Within r2SCAN+rVV10//rev-vdW-DF2, AlClI₃* → AlI₃* + Cl*, Al/Cu-terminated η2-CuAl(001), axes b < c < a (remark: this method puts whole depositions too far uphill) is found to have a reaction energy E_rxn, non-interacting separate adsorbates of -0.07 eV.